Relaxed structures from a DFT study of B on C's site next to P on C's site in SiC (P63mc); 4H polytype, on the quasi-cubic site of C and the quasi-cubic site of C

They can include metastable forms, forms that only their symmetry keeps from distorting, and reference structures, such as a clean host or a free molecule. Many lattices were held, and may come from another functional. Learned potentials proposed many of the starting structures, and made any amorphous part.

A supercell with the defect (1 B, 78 C, 1 P and 80 Si atoms, charge +1, net moment 1 μB), relaxed in HSE06:
160
Lattice="-6.1558 10.6622 0 7.6948 -2.6655 -10.0772 -12.3116 -5.3311 0" pbc="T T T"
Si -7.693 2.665 -10.074
C -6.176 -5.322 -8.19
C -3.079 -5.338 -8.191
C -7.687 -2.671 -8.188
C -4.615 -2.674 -8.188
C -1.542 -2.667 -8.191
C 1.522 -2.662 -8.188
C 4.548 -2.61 -8.19
C -9.15 -0.024 -8.186
C -6.123 -0.002 -8.188
C -3.073 -0.014 -8.192
C -0.002 0.007 -8.188
C 3.061 0.011 -8.194
B -10.726 2.641 -8.222
C -1.552 2.638 -8.194
C 1.559 2.643 -8.188
C -7.65 2.66 -8.181
C -4.603 2.666 -8.188
C -6.176 5.333 -8.188
C -3.128 5.34 -8.193
P 0.024 5.387 -8.213
Si -3.078 -3.55 -7.558
Si -0.012 -3.555 -7.561
Si -6.156 -3.547 -7.556
Si -7.634 -0.899 -7.553
Si -4.604 -0.898 -7.56
Si -1.537 -0.89 -7.562
Si 1.529 -0.885 -7.561
Si 4.577 -0.847 -7.554
Si -3.089 1.749 -7.56
Si -6.131 1.774 -7.555
Si 3.09 1.76 -7.557
Si -7.7 4.43 -7.553
Si -4.656 4.441 -7.559
Si -4.639 -6.142 -7.513
Si -9.16 1.756 -7.515
Si 0.003 1.777 -7.55
Si -1.733 4.345 -7.482
Si 1.753 4.344 -7.469
Si -3.109 7.119 -7.548
Si -0.068 7.401 -7.418
C -7.702 -6.214 -5.658
C -9.233 -3.553 -5.661
C -6.159 -3.557 -5.665
C -3.08 -3.556 -5.667
C -7.682 -0.892 -5.657
C -4.614 -0.893 -5.668
C -1.538 -0.887 -5.67
C 1.538 -0.886 -5.669
C -6.148 1.775 -5.659
C -3.078 1.776 -5.668
C 0.001 1.788 -5.662
C -7.698 4.438 -5.659
C -4.621 4.443 -5.665
C -6.159 7.108 -5.667
C -3.078 7.108 -5.658
C -10.744 -0.892 -5.618
C -12.333 1.811 -5.585
C -9.212 1.766 -5.62
C -1.564 4.435 -5.629
C -10.779 4.457 -5.639
Si -1.54 -2.663 -5.053
Si -3.079 0 -5.053
Si 0 0.007 -5.053
Si -4.617 7.998 -5.051
Si -6.166 -5.324 -5.023
Si -10.766 -2.674 -5.018
Si -7.692 -2.666 -5.033
Si -4.621 -2.668 -5.048
Si -12.312 0.003 -5.034
Si -9.203 0.002 -5
Si -6.145 0 -5.035
Si 3.073 0.003 -5.036
Si -13.876 2.685 -4.993
Si -10.751 2.673 -5.013
Si -7.68 2.664 -5.022
Si -4.614 2.666 -5.038
Si -1.543 2.655 -5.024
Si -9.228 5.334 -5.037
Si -6.157 5.331 -5.046
Si -3.096 5.339 -5.018
C -9.231 -5.332 -3.153
C -4.627 -2.67 -3.164
C -3.084 0.008 -3.173
C 0.002 0.011 -3.172
C -9.238 5.326 -3.156
C -6.148 5.329 -3.161
C -7.699 7.997 -3.159
C -4.604 7.993 -3.172
C -10.771 -2.664 -3.144
C -7.697 -2.667 -3.146
C -12.311 -0.001 -3.149
C -9.225 -0.002 -3.125
C -6.154 0 -3.147
C -13.857 2.672 -3.122
C -10.766 2.667 -3.133
C -7.686 2.668 -3.137
C -4.614 2.668 -3.15
C -1.539 2.668 -3.149
C -12.315 5.331 -3.141
C -3.08 5.334 -3.139
Si -3.101 -1.762 -2.567
Si -7.692 6.199 -2.56
Si -6.131 8.893 -2.584
Si -10.763 -4.438 -2.533
Si -7.696 -4.442 -2.514
Si -12.311 -1.779 -2.518
Si -9.231 -1.779 -2.51
Si -6.16 -1.776 -2.522
Si -13.85 0.89 -2.512
Si -10.768 0.887 -2.513
Si -7.687 0.892 -2.508
Si -4.618 0.893 -2.524
Si -1.546 0.891 -2.541
Si -15.391 3.561 -2.511
Si -12.308 3.557 -2.51
Si -9.226 3.553 -2.513
Si -6.149 3.556 -2.519
Si -3.077 3.555 -2.517
Si -10.773 6.221 -2.525
Si -4.616 6.224 -2.523
C -10.754 -4.436 -0.654
C -1.552 0.896 -0.66
C -7.693 6.196 -0.667
C -9.262 8.907 -0.675
C -6.117 8.886 -0.711
C -12.312 -1.779 -0.623
C -9.235 -1.777 -0.618
C -6.161 -1.775 -0.624
C -13.846 0.888 -0.619
C -10.772 0.887 -0.621
C -7.693 0.893 -0.616
C -4.621 0.894 -0.627
C -15.383 3.556 -0.618
C -12.305 3.556 -0.619
C -9.23 3.556 -0.62
C -6.153 3.561 -0.623
C -3.077 3.556 -0.622
C -13.848 6.219 -0.62
C -10.771 6.223 -0.627
C -4.611 6.223 -0.625
Si -7.689 8.01 -0.295
Si 0.001 0.008 -0.08
Si -10.775 -2.673 -0.01
Si -7.701 -2.668 -0.001
Si -15.384 -0.001 -0.003
Si -12.31 -0.004 -0.002
Si -9.234 -0.001 -0.003
Si -6.159 0.001 -0.002
Si -3.079 0.016 -0.017
Si -16.914 2.664 -0.009
Si -13.842 2.665 -0.001
Si -10.771 2.662 -0.003
Si -7.693 2.669 -0.001
Si -4.619 2.669 -0.007
Si -1.54 2.662 -0.011
Si -12.311 5.331 -0.002
Si -9.24 5.33 -0.013
Si -6.144 5.334 -0.01
Si -10.784 7.996 -0.015
